{"compound": "Cs2ScCl5", "space_group": "P4/mmm, #123", "system": "chlorine-site iodine (6-fold site), substituted fraction x = 1/20", "method": "r2SCAN", "lattice parameter along the a axis [Å]": 7.532, "c [Å]": 5.213, "average distance from the dopant site to its 2 nearest neighbors [Å]": 2.871, "ΔV/V (per-atom volumes) [%]": 4.226}